Relaxed structures from a DFT study of N2H4 adsorbed on Mo(321) precovered with 6.3 Br per nm²

They can include metastable forms and reference structures, such as a clean host or a free molecule. Learned potentials proposed many of the starting structures, and made any amorphous part.

A slab (Br7H4Mo66N2), relaxed in rev-vdW-DF2 with the first 30 atoms held:
79
Lattice="9.9571 0 0 -1.9914 11.1768 0 0 0 25" pbc="T T F"
Mo 0 0 6
Mo 7.966 1.863 6
Mo 5.974 3.726 6
Mo 3.983 5.588 6
Mo 1.991 7.451 6
Mo 0 9.314 6
Mo 2.987 0.532 6.841
Mo 0.996 2.395 6.841
Mo 8.961 4.258 6.841
Mo 6.97 6.121 6.841
Mo 4.978 7.983 6.841
Mo 2.987 9.846 6.841
Mo 5.974 1.065 7.683
Mo 3.983 2.927 7.683
Mo 1.991 4.79 7.683
Mo 0 6.653 7.683
Mo 7.966 8.516 7.683
Mo 5.974 10.379 7.683
Mo 8.961 1.597 8.525
Mo 6.97 3.46 8.525
Mo 4.978 5.322 8.525
Mo 2.987 7.185 8.525
Mo 0.996 9.048 8.525
Mo -0.996 10.911 8.525
Mo 3.983 0.266 9.366
Mo 1.991 2.129 9.366
Mo 0 3.992 9.366
Mo 7.966 5.854 9.366
Mo 5.974 7.717 9.366
Mo 3.983 9.58 9.366
Mo 7.001 0.801 10.213
Mo 5.012 2.668 10.21
Mo 3.011 4.524 10.215
Mo 1.01 6.388 10.21
Mo -0.978 8.254 10.222
Mo 6.982 10.12 10.234
Mo 4.019 6.908 11.044
Mo 2.035 8.746 11.036
Mo 0.035 1.312 11.072
Mo 7.994 3.185 11.058
Mo 6.023 5.054 11.066
Mo 0.048 10.625 11.062
Mo 0.999 3.722 11.84
Mo 3.012 1.857 11.892
Mo -0.974 5.59 11.917
Mo 6.992 7.447 11.902
Mo 4.988 9.316 11.903
Mo 3.031 11.161 11.861
Mo 5.995 2.363 12.748
Mo 3.995 4.229 12.699
Mo 0.02 7.92 12.735
Mo 7.988 0.52 12.831
Mo 2.013 6.058 12.757
Mo 7.978 9.778 12.759
Mo 1.003 10.34 13.434
Mo 1.051 1.16 13.476
Mo 9 2.969 13.493
Mo 6.981 4.841 13.533
Mo 5.003 6.671 13.52
Mo 2.993 8.482 13.508
Mo 4.052 1.547 14.254
Mo 1.975 3.422 14.319
Mo 0.073 5.297 14.287
Mo 6.043 9.02 14.306
Mo 3.777 10.922 14.304
Mo 7.992 7.23 14.407
Br -0.69 10.597 15.425
Br 7.926 0.273 15.589
N 6.09 4.82 15.646
N 4.929 5.719 15.576
H 4.084 5.162 15.773
H 5.744 3.876 15.884
Br -0.148 3.312 16.106
Br 3.037 9.108 16.092
H 5.036 6.443 16.308
Br -0.075 6.905 16.274
H 6.702 5.141 16.408
Br 3.452 2.756 16.479
Br 6.755 8.077 16.668

A slab (Br7H4Mo66N2), relaxed in rev-vdW-DF2 with the first 30 atoms held:
79
Lattice="9.9571 0 0 -1.9914 11.1768 0 0 0 25" pbc="T T F"
Mo 0 0 6
Mo 7.966 1.863 6
Mo 5.974 3.726 6
Mo 3.983 5.588 6
Mo 1.991 7.451 6
Mo 0 9.314 6
Mo 2.987 0.532 6.841
Mo 0.996 2.395 6.841
Mo 8.961 4.258 6.841
Mo 6.97 6.121 6.841
Mo 4.978 7.983 6.841
Mo 2.987 9.846 6.841
Mo 5.974 1.065 7.683
Mo 3.983 2.927 7.683
Mo 1.991 4.79 7.683
Mo 0 6.653 7.683
Mo 7.966 8.516 7.683
Mo 5.974 10.379 7.683
Mo 8.961 1.597 8.525
Mo 6.97 3.46 8.525
Mo 4.978 5.322 8.525
Mo 2.987 7.185 8.525
Mo 0.996 9.048 8.525
Mo -0.996 10.911 8.525
Mo 3.983 0.266 9.366
Mo 1.991 2.129 9.366
Mo 0 3.992 9.366
Mo 7.966 5.854 9.366
Mo 5.974 7.717 9.366
Mo 3.983 9.58 9.366
Mo 6.993 0.788 10.214
Mo 5.005 2.664 10.215
Mo 3.009 4.529 10.205
Mo 1.006 6.391 10.214
Mo -0.975 8.258 10.205
Mo 6.988 10.117 10.232
Mo 4.022 6.904 11.028
Mo 2.024 8.759 11.04
Mo 0.028 1.314 11.073
Mo 8.009 3.182 11.081
Mo 6.026 5.058 11.06
Mo 0.033 10.627 11.071
Mo 3.004 1.851 11.839
Mo 5.004 0.009 11.913
Mo 1.018 3.686 11.897
Mo -0.955 5.614 11.881
Mo 7.006 7.436 11.906
Mo 4.974 9.296 11.884
Mo 5.992 2.401 12.723
Mo 4.011 4.202 12.711
Mo 2.044 6.056 12.722
Mo 7.962 9.778 12.739
Mo 7.947 0.481 12.807
Mo 0.053 7.963 12.793
Mo 8.978 3.068 13.505
Mo 4.996 6.654 13.506
Mo 3.038 8.518 13.453
Mo 1.016 10.39 13.454
Mo 0.987 1.045 13.556
Mo 7.003 4.806 13.558
Mo 3.899 1.621 14.307
Mo 2.059 3.417 14.262
Mo 0.132 5.333 14.313
Mo 7.918 7.195 14.318
Mo 3.973 10.941 14.288
Mo 5.938 8.972 14.356
Br 8.897 1.224 15.313
N 6.071 4.797 15.643
N 4.913 5.702 15.584
Br 0.242 7.675 15.55
H 4.055 5.152 15.746
Br 2.245 0.085 15.852
H 5.749 3.838 15.873
Br 3.631 8.971 16.062
H 5.006 6.406 16.334
Br 5.523 1.451 16.373
H 6.689 5.113 16.401
Br 1.342 4.356 16.543
Br 7.003 8.103 16.634

A slab (Br7H4Mo66N2), relaxed in rev-vdW-DF2 with the first 30 atoms held:
79
Lattice="9.9571 0 0 -1.9914 11.1768 0 0 0 25" pbc="T T F"
Mo 0 0 6
Mo 7.966 1.863 6
Mo 5.974 3.726 6
Mo 3.983 5.588 6
Mo 1.991 7.451 6
Mo 0 9.314 6
Mo 2.987 0.532 6.841
Mo 0.996 2.395 6.841
Mo 8.961 4.258 6.841
Mo 6.97 6.121 6.841
Mo 4.978 7.983 6.841
Mo 2.987 9.846 6.841
Mo 5.974 1.065 7.683
Mo 3.983 2.927 7.683
Mo 1.991 4.79 7.683
Mo 0 6.653 7.683
Mo 7.966 8.516 7.683
Mo 5.974 10.379 7.683
Mo 8.961 1.597 8.525
Mo 6.97 3.46 8.525
Mo 4.978 5.322 8.525
Mo 2.987 7.185 8.525
Mo 0.996 9.048 8.525
Mo -0.996 10.911 8.525
Mo 3.983 0.266 9.366
Mo 1.991 2.129 9.366
Mo 0 3.992 9.366
Mo 7.966 5.854 9.366
Mo 5.974 7.717 9.366
Mo 3.983 9.58 9.366
Mo 6.992 0.797 10.228
Mo 5 2.652 10.218
Mo 3.003 4.529 10.229
Mo 1.017 6.38 10.213
Mo -0.965 8.251 10.207
Mo 6.988 10.11 10.199
Mo 7.987 3.184 11.036
Mo 0.04 10.639 11.04
Mo 0.038 1.325 11.069
Mo 6.013 5.033 11.057
Mo 4.026 6.908 11.05
Mo 2.054 8.748 11.06
Mo 3.009 1.854 11.912
Mo 0.998 3.733 11.887
Mo -0.957 5.574 11.913
Mo 6.991 7.439 11.853
Mo 5.025 9.308 11.905
Mo 2.996 11.16 11.892
Mo 7.964 0.52 12.737
Mo 4.017 4.212 12.705
Mo 0.022 7.95 12.709
Mo 8.011 9.823 12.707
Mo 5.961 2.338 12.799
Mo 2.028 6.057 12.796
Mo 1.06 10.367 13.438
Mo 0.985 1.109 13.491
Mo 8.939 2.962 13.506
Mo 7.001 4.786 13.497
Mo 5.06 6.685 13.512
Mo 3.021 8.501 13.503
Mo 8.028 7.247 14.244
Mo 3.968 1.608 14.312
Mo 1.916 3.372 14.323
Mo 6.048 9.057 14.285
Mo 3.972 10.837 14.341
Mo -0.019 5.377 14.366
Br -1.741 10.533 15.364
Br 2.109 6.864 15.457
N 6.203 4.792 15.608
N 5.165 5.825 15.643
H 5.74 3.891 15.813
H 4.289 5.392 15.984
Br 1.774 10.769 16.029
Br -0.188 3.245 16.067
H 6.908 4.989 16.337
H 5.445 6.55 16.319
Br 3.446 3.084 16.48
Br 8.737 6.671 16.625
Br 5.037 9.736 16.571

A slab (Br7H4Mo66N2), relaxed in rev-vdW-DF2 with the first 30 atoms held:
79
Lattice="9.9571 0 0 -1.9914 11.1768 0 0 0 25" pbc="T T F"
Mo 0 0 6
Mo 7.966 1.863 6
Mo 5.974 3.726 6
Mo 3.983 5.588 6
Mo 1.991 7.451 6
Mo 0 9.314 6
Mo 2.987 0.532 6.841
Mo 0.996 2.395 6.841
Mo 8.961 4.258 6.841
Mo 6.97 6.121 6.841
Mo 4.978 7.983 6.841
Mo 2.987 9.846 6.841
Mo 5.974 1.065 7.683
Mo 3.983 2.927 7.683
Mo 1.991 4.79 7.683
Mo 0 6.653 7.683
Mo 7.966 8.516 7.683
Mo 5.974 10.379 7.683
Mo 8.961 1.597 8.525
Mo 6.97 3.46 8.525
Mo 4.978 5.322 8.525
Mo 2.987 7.185 8.525
Mo 0.996 9.048 8.525
Mo -0.996 10.911 8.525
Mo 3.983 0.266 9.366
Mo 1.991 2.129 9.366
Mo 0 3.992 9.366
Mo 7.966 5.854 9.366
Mo 5.974 7.717 9.366
Mo 3.983 9.58 9.366
Mo 6.998 0.792 10.215
Mo 5.008 2.665 10.203
Mo 2.995 4.529 10.221
Mo 1.018 6.392 10.206
Mo -0.977 8.264 10.219
Mo 6.985 10.105 10.232
Mo 6.007 5.049 11.045
Mo 0.04 1.314 11.076
Mo 8.004 3.177 11.068
Mo 4.021 6.913 11.06
Mo 2.043 8.76 11.065
Mo 0.04 10.631 11.064
Mo -0.97 5.572 11.845
Mo 3.006 1.855 11.892
Mo 0.998 3.755 11.888
Mo 6.998 7.44 11.909
Mo 5.008 9.315 11.933
Mo 3.029 11.163 11.852
Mo 5.957 2.36 12.705
Mo 3.976 4.204 12.7
Mo 0.009 7.912 12.691
Mo 7.997 0.485 12.775
Mo 2.037 6.072 12.779
Mo 7.972 9.783 12.821
Mo 1.063 1.216 13.485
Mo 8.896 2.972 13.515
Mo 6.975 4.781 13.506
Mo 5.029 6.688 13.518
Mo 2.927 8.559 13.509
Mo 1.022 10.355 13.463
Mo 4.052 1.537 14.246
Mo -0.015 5.366 14.293
Mo 8.047 7.095 14.255
Mo 3.942 10.984 14.303
Mo 1.956 3.373 14.374
Mo 5.925 8.916 14.399
Br -0.866 10.547 15.307
Br 7.958 1.31 15.433
Br 1.94 6.946 15.448
N 6.127 4.775 15.617
N 4.993 5.705 15.599
H 4.135 5.166 15.801
H 5.771 3.843 15.887
H 6.795 5.09 16.334
H 5.123 6.392 16.358
Br 3.565 2.673 16.495
Br 0.322 4.001 16.487
Br 4.338 9.603 16.487
Br 7.355 7.819 16.604
